Within PET-OMAD-S (machine-learned potential), Ti2HfTaC2N2 [C2/m] (2/2 SL) is found to have an energy of formation of -1.37 eV per atom.
ordered Zn0.5Cd0.5Se [R3m] (2/2 SL) was studied in PET-MAD-S 1.6 (machine-learned potential), where its shear modulus (Hill average) equals 20.56 GPa, its Young's modulus (Hill average) equals 54.63 GPa, its Poisson's ratio (Hill average) equals 0.328, its longitudinal speed of sound in a polycrystal equals 3.852 km/s, its transverse speed of sound in a polycrystal equals 1.947 km/s and its elastic Debye temperature equals 220.2 K.
MnFePt2Ni4 [P-4m2] (2 + 2 superlattice) was studied in PBEsol, where its energy of formation equals -0.15 eV per atom.
Within r²SCAN, BaPtGaSn2 [I4mm] is found to have an energy of formation of -0.75 eV per atom.
Within PBEsol, ordered LaTa0.5Nb0.5O4 [Cm] (2/2 SL) is found to have an energy of formation of -3.28 eV per atom.
Rb2AgAuC4 [Pmmm] (1 + 1 superlattice) was studied in HSE06, where its mean electron mass equals 0.46 electron masses.
ZnGePSb [Cc] was studied in HSE06, where its density equals 5.040 g/cm³, its mean distance to the nearest neighbour equals 2.428 Å, its lattice constant a equals 8.215 Å, its lattice constant b equals 8.220 Å, its lattice constant c equals 6.943 Å and its β of the conventional cell equals 125.2 °.
Within vdW-DF3-opt2, LaCuAuGa2 [I-4m2] is found to have a density of states within about 0.4 eV of the Fermi level of 0.577 states/eV per atom.
PtPdNiAl [Pmmm] was studied in PET-OMat-S (machine-learned potential), where its shear modulus (Hill average) equals 71.96 GPa, its Young's modulus (Hill average) equals 191.2 GPa, its highest zone-centre vibration of the computed cell equals 266.7 cm⁻¹, its Poisson's ratio (Hill average) equals 0.329, its longitudinal speed of sound in a polycrystal equals 4.907 km/s and its transverse speed of sound in a polycrystal equals 2.479 km/s.
Ca6Mg2CN [P4/mmm] (1/1 SL) was studied in r²SCAN, where its energy of formation equals -0.19 eV per atom.
Within r²SCAN, CoNi [P4/nmm] is found to have a net moment of 1.27 μB per atom. In experiments on Co0.5Ni0.5 (alloy, fcc, Fm-3m), the saturation moment per atom is 1.173 μB (298 K).
Within r²SCAN, Cu3Ag3Al2 [Pmm2] (1/1 SL) is found to have a mean distance from Ag to its 12 nearest neighbours of 2.748 Å.